A substitutional Cd impurity at the Ge site in Ge2N2O (Cm) (1/12 substitution) was studied in DFT (r2SCAN), where its energy of substitution equals 5.56 eV.

Within DFT (LDA), a substitutional Sn impurity at the Ga site (site 2 of 3) in Ga3AlAs2Sb2 (P1) (1/12 substitution) (remark: doubtful: it includes the strain energy of another functional's geometry) is found to have an energy of substitution of 1.02 eV.

A substitutional P impurity at the Te site in hexagonal GaTe (P6_3/mmc) (1/16 substitution) was studied in PBEsol+D3(BJ) (remark: doubtful: it includes the strain energy of another functional's geometry), where its energy of substitution equals 0.61 eV.

A substitutional vanadium impurity at the Cr site in Y2CrFe (R3m) (1/7 substitution) was studied in DFT (r2SCAN), where its energy of substitution equals -0.25 eV.

Sn substituting for Al in MgSc2Ru4Al (P4/mmm) (1 in 4) was studied in MS-B86bl (remark: doubtful: it includes the strain energy of another functional's geometry), where its energy of substitution equals 0.26 eV.

Within mBEEF, a substitutional In impurity at the Pd site (next to 4 Pd, 3 Zn and 4 Zr) in Zr2Pd4ZnAl (P-3m1) (1/16 substitution) (remark: doubtful: it includes the strain energy of another functional's geometry) is found to have an energy of substitution of 0.99 eV.

Within DFT (PBEsol), a substitutional Sn impurity at the As site in SrFe2PAs (I4mm) (1/5 substitution) is found to have an energy of substitution of 1.66 eV.

Within PET-MAD-S 1.6 (machine-learned potential), a substitutional In impurity at the Mg site (site 1 of 3) in Mg3Cd3S4Te2 (Cm) (1/9 substitution) is found to have an energy of substitution of 2.27 eV.

A substitutional Y impurity at the Sc site (next to 12 Al, 1 Hf and 3 Sc) in Sc3HfAl8 (R3m) (1/12 substitution) was studied in DFT (PBEsol), where its energy of substitution equals -0.07 eV.

Within DFT (LDA), a substitutional B impurity at the C site in U2RhC2 (I4/mmm) (1/10 substitution) (remark: doubtful) is found to have an energy of substitution of 0.82 eV.

Within rVV10, a substitutional Al impurity at the Si site in Ni7Si (Fm-3m) (1/4 substitution) is found to have an energy of substitution of -0.20 eV.

A substitutional N impurity at the C site (site 1 of 2) in Nb2TiC3 (C2/m) (1/18 substitution) was studied in SevenNet-l3i5 (machine-learned potential), where its energy of substitution equals -1.21 eV.